First-principles data

## gaseous IrCl3(OH), name: trichloro(hydroxo)iridium
binary-encounter-Bethe (BEB) theory on G0W0 levels//ωB97X-D3(BJ) results
remark: not checked against measurements
total electron-impact ionization cross section at 12 eV: 0.311 Å²
total electron-impact ionization cross section at 15 eV: 2.41 Å²
total electron-impact ionization cross section at 20 eV: 6.58 Å²
total electron-impact ionization cross section at 30 eV: 12.2 Å²
total electron-impact ionization cross section at 50 eV: 16.8 Å²
total electron-impact ionization cross section at 70 eV: 17.7 Å²

## gaseous MeOCH2CH2OMe, name: 1,2-dimethoxyethane
binary-encounter-Bethe (BEB) theory on G0W0 levels//ωB97X-D3(BJ) results
remark: not checked against measurements
total electron-impact ionization cross section at 12 eV: 0.308 Å²
total electron-impact ionization cross section at 15 eV: 1.44 Å²
total electron-impact ionization cross section at 20 eV: 4.42 Å²
total electron-impact ionization cross section at 30 eV: 9.32 Å²
total electron-impact ionization cross section at 50 eV: 13.7 Å²
total electron-impact ionization cross section at 70 eV: 14.9 Å²

## gaseous NbF5(SMe2), name: (dimethyl sulfide)pentafluoroniobium
binary-encounter-Bethe (BEB) theory on Hartree-Fock orbitals with an ωB97M-V threshold results
remark: not checked against measurements
total electron-impact ionization cross section at 12 eV: 0.214 Å²
total electron-impact ionization cross section at 15 eV: 0.720 Å²
total electron-impact ionization cross section at 20 eV: 2.72 Å²
total electron-impact ionization cross section at 30 eV: 7.81 Å²
total electron-impact ionization cross section at 50 eV: 13.0 Å²
total electron-impact ionization cross section at 70 eV: 15.0 Å²

## gaseous WO2(NH2)2, name: diamidodioxotungsten
binary-encounter-Bethe (BEB) theory on G0W0 levels//ωB97X-D3(BJ) results
remark: not checked against measurements
total electron-impact ionization cross section at 12 eV: 0.340 Å²
total electron-impact ionization cross section at 15 eV: 1.65 Å²
total electron-impact ionization cross section at 20 eV: 4.44 Å²
total electron-impact ionization cross section at 30 eV: 8.45 Å²
total electron-impact ionization cross section at 50 eV: 12.1 Å²
total electron-impact ionization cross section at 70 eV: 13.2 Å²

## gaseous BMe2(NSi2H6), name: (disilylamino)dimethylborane
binary-encounter-Bethe (BEB) theory on G0W0 levels//ωB97X-D3(BJ) results
remark: not checked against measurements
total electron-impact ionization cross section at 12 eV: 0.293 Å²
total electron-impact ionization cross section at 15 eV: 2.36 Å²
total electron-impact ionization cross section at 20 eV: 7.12 Å²
total electron-impact ionization cross section at 30 eV: 13.6 Å²
total electron-impact ionization cross section at 50 eV: 18.3 Å²
total electron-impact ionization cross section at 70 eV: 19.0 Å²

## gaseous SiMe3(CH2tBu), name: trimethyl(neopentyl)silane
binary-encounter-Bethe (BEB) theory on G0W0 levels//ωB97X-D3(BJ) results
remark: not checked against measurements
total electron-impact ionization cross section at 12 eV: 0.651 Å²
total electron-impact ionization cross section at 15 eV: 3.43 Å²
total electron-impact ionization cross section at 20 eV: 10.2 Å²
total electron-impact ionization cross section at 30 eV: 19.7 Å²
total electron-impact ionization cross section at 50 eV: 26.9 Å²
total electron-impact ionization cross section at 70 eV: 28.1 Å²

## gaseous GeMe3(O2CH), name: (formato)trimethylgermane
binary-encounter-Bethe (BEB) theory on Hartree-Fock orbitals with an ωB97M-V threshold results
remark: not checked against measurements
total electron-impact ionization cross section at 12 eV: 0.227 Å²